{"compound": "rhombohedral ScAlSb₂", "space_group": "R3m", "method": "PBE", "volume [Å³ per atom]": 32.9}
{"compound": "oP10-iron tetraboride", "system": "P = 5 GPa", "method": "LDA", "density of states within about 0.2 eV of the Fermi level [states/eV per atom]": 0.329}